DFT results

Calculations on CuIn (R-3m) (at 15 GPa) with DFT (LDA) yield a calculated E_gap of 0.00 eV.